Calculated properties

Compound; Symmetry; Functional; Result
Ag3In; #187; PBEsol; "single-crystal elastic constant C33 154.8 GPa; single-crystal elastic constant C44 33.17 GPa; ν_H 0.369; speed of sound (longitudinal, polycrystalline) 3.616 km s⁻¹; speed of sound (shear waves, polycrystal) 1.645 km s⁻¹; Θ_D (elastic) 210.1 K"
TiMoCu; #129; HSE06; "single-crystal elastic constant C33 298.9 GPa; single-crystal elastic constant C44 79.94 GPa; ν_H 0.285; speed of sound (longitudinal, polycrystalline) 6.167 km s⁻¹; speed of sound (shear waves, polycrystal) 3.379 km s⁻¹; Θ_D (elastic) 460.0 K"
YZr2Ni2; #139; PBEsol; "single-crystal elastic constant C33 131.2 GPa; single-crystal elastic constant C44 35.46 GPa; ν_H 0.343; speed of sound (longitudinal, polycrystalline) 4.875 km s⁻¹; speed of sound (shear waves, polycrystal) 2.383 km s⁻¹; Θ_D (elastic) 296.4 K"
Mg4ZnSn; P4/mmm; PBEsol; "single-crystal elastic constant C33 78.10 GPa; single-crystal elastic constant C44 22.66 GPa; direction-averaged Drude plasma frequency 5.130 eV; intraband plasma frequency ω_p (E ∥ ab) 5.193 eV; bare c-axis plasma frequency ω_p,c 5.003 eV; mean ρ_0 × λ over crystal directions 16.70 10⁻¹⁶ Ω m²"
BaInAlGe2; P3m1; PBEsol; "single-crystal elastic constant C33 88.02 GPa; single-crystal elastic constant C44 18.05 GPa; direction-averaged Drude plasma frequency 1.793 eV; bare c-axis plasma frequency ω_p,c 1.369 eV; mean ρ_0 × λ over crystal directions 81.80 10⁻¹⁶ Ω m²; ρ_0λ within the basal plane 72.02 10⁻¹⁶ Ω m²"
WPtCu; #129; PBEsol; "single-crystal elastic constant C33 314.1 GPa; single-crystal elastic constant C44 111.4 GPa; direction-averaged Drude plasma frequency 5.207 eV; intraband plasma frequency ω_p (E ∥ ab) 5.820 eV; bare c-axis plasma frequency ω_p,c 3.687 eV; mean ρ_0 × λ over crystal directions 11.72 10⁻¹⁶ Ω m²"
ordered YCuGe0.5Sn0.5; #187; r2SCAN; "single-crystal elastic constant C33 98.04 GPa; single-crystal elastic constant C44 55.79 GPa; ν_H 0.249; speed of sound (longitudinal, polycrystalline) 4.846 km s⁻¹; speed of sound (shear waves, polycrystal) 2.800 km s⁻¹; Θ_D (elastic) 337.9 K"
Cd4MgTe5; R-3m; PBEsol; "single-crystal elastic constant C33 79.33 GPa; single-crystal elastic constant C44 25.61 GPa; ν_H 0.323; speed of sound (longitudinal, polycrystalline) 3.492 km s⁻¹; speed of sound (shear waves, polycrystal) 1.786 km s⁻¹; Θ_D (elastic) 199.1 K"
BaCd2AgSi; I4mm; PBEsol; "single-crystal elastic constant C33 94.07 GPa; single-crystal elastic constant C44 35.33 GPa; direction-averaged Drude plasma frequency 4.618 eV; intraband plasma frequency ω_p (E ∥ ab) 4.276 eV; bare c-axis plasma frequency ω_p,c 5.235 eV; mean ρ_0 × λ over crystal directions 17.40 10⁻¹⁶ Ω m²"
Y3AuAl3Si2; #189; HSE06; "single-crystal elastic constant C33 186.0 GPa; single-crystal elastic constant C44 83.14 GPa; ν_H 0.253; speed of sound (longitudinal, polycrystalline) 5.441 km s⁻¹; speed of sound (shear waves, polycrystal) 3.128 km s⁻¹; Θ_D (elastic) 382.9 K"
CaMgPt2Al; #119; PBEsol; "single-crystal elastic constant C33 169.2 GPa; single-crystal elastic constant C44 27.19 GPa; direction-averaged Drude plasma frequency 5.552 eV; intraband plasma frequency ω_p (E ∥ ab) 5.260 eV; bare c-axis plasma frequency ω_p,c 6.093 eV; mean ρ_0 × λ over crystal directions 12.98 10⁻¹⁶ Ω m²"
Al2BSb3; #119; r2SCAN; "single-crystal elastic constant C33 117.2 GPa; single-crystal elastic constant C44 46.78 GPa; ν_H 0.248; empirically estimated Vickers hardness 5.965 GPa; speed of sound (longitudinal, polycrystalline) 5.039 km s⁻¹; speed of sound (shear waves, polycrystal) 2.916 km s⁻¹"